Computed values

formula  symmetry  case  functional  remark  result  observed
atomic F adsorbed on Mo/N-terminated β-Mo2N(001)  -  -  rev-vdW-DF2  this method missed its lab check on binding energies  harmonic Gibbs free energy of adsorption at 10 Pa and 200 °C -4.32 eV; harmonic Gibbs free energy of adsorption at 10 Pa and 300 °C -4.11 eV; harmonic Gibbs free energy of adsorption at 10 Pa and 400 °C -3.91 eV  -
dehydrated amorphous SiO₂ with strained, exposed Si sites and 1.4 free OH/nm²  -  O atom (bonded to Ru, and to Si of the surface) of intact adsorbed RuO4, coverage 0.69 per nm²  r2SCAN ΔSCF on r2SCAN+rVV10 geometries  not checked against measurements; one small patch, and a learned potential made the glass; the surface is metastable, as it has a lower form  O 1s binding-energy shift excluding final-state relaxation, relative to O bound to Ru in gaseous RuO₄ 0.30 eV  -
(-111) face of bare monoclinic HfO₂  -  ordered monolayer of the sulfonic acid C8H18O3S (R-SO3H → RSO3* + H*, R = octyl, H* on a surface anion), 4.58 molecules per nm², 2 per cell  rev-vdW-DF2  this kind of calculation missed its lab check; such tilts were far too large  average tilt of the tails away from the perpendicular to the surface 36.5 degrees  -
gaseous ReCl4⁺  -  triplet, cation of: rhenium tetrachloride  r2SCAN-D4//ωB97X-D3(BJ)  the singlet is spin-contaminated, so the true gap is probably about twice this  electronic energy difference (singlet minus triplet) 0.31 eV  -
gas-phase ion-pair process e⁻ + Hf(NCO)₃ → Hf(NCO)₂⁺ + NCO⁻ + e⁻  -  -  r2SCAN-D4//ωB97X-D3(BJ)  not checked against measurements  E_th (thermochemical, 0 K) 9.00 eV  -
the gas-phase reaction YCp2(tBu) → YCp2 + tBu  -  -  ωB97M(2)//PBE0-D3(BJ)  not checked against measurements  enthalpy of bond dissociation at 298 K 240.5 kJ mol⁻¹  -
4H-silicon carbide  P6₃mc  O(C)–Hᵢ, 4H polytype, charge +1, on the C site with 4 Si at 1.88 to 1.90 Å, atom: O with 3 Si at 1.76 to 1.97 Å, part of the defect  r2SCAN  -  ground-state q_Bader(O) -1.67 e  -
diamond-cubic Ge  Fd-3m  S on Ge's site, net spin 0 μB at charge +2 and 1 μB at charge +1  DD-r2SCAN  -  E(+2/+1) - E_VBM 0.19 eV; E_CBM - E(+2/+1) 0.52 eV  Ge (Fd-3m): defect level below the conduction band 280 meV, or 0.28 eV (for S, substitutional double donor, neutral state D0 (0/+)), defect level below the conduction band 590 meV, or 0.59 eV (for S, double donor, singly ionised state D+ (+/++), substitutional)
molecule of O₂ occupying an interstice of a low-density amorphous InGaZnO₄ network (mass density 4.75 g/cm³)  -  at a site beside a void where it rests at charge 0 as a triplet O2 molecule, with O bonded to no metal, and O bonded to no metal, Fermi level at the conduction band minimum, against O2 gas  r2SCAN  a learned potential made the glass; not checked against measurements, and a related check on crystals missed; without dispersion; one site in one model; in a larger cell the conduction band may take its electrons; includes a lasting rearrangement of the glass  E_f (q = -2) -0.25 eV  -
reaction IrOBr₃⁺(g) → IrBr₃(g) + O⁺(g)  -  -  ωB97M-V//ωB97X-D3(BJ)  not checked against measurements  dissociation energy (T = 0 K) 7.91 eV  -
zinc-blende SiGe  -  P(Ge)–V(Si), an ordered alloy, charge 0, spin 1/2, about Cs symmetry, nucleus: Ge with 4 Si at 2.40 to 2.41 Å, 3.99 Å from the atom with the most spin, mean of 2 alike  r2SCAN on HSE06 geometries  -  ∫(ρ↑ − ρ↓) dV over the atom's Voronoi cell 0.036 electrons  -
ZrO₂ in the polar orthorhombic Pca2_1 structure with V replacing 12.5% of the cations and 3.12% of the cation sites left empty for charge compensation  -  stress-free, one quasi-random Zr27V4O64 cell, lowest unconstrained path found for polarization reversal in 32 formula units  HSE06 on r2SCAN+rVV10 geometries  not checked against measurements  switching barrier E_b 29.7 meV per formula unit  -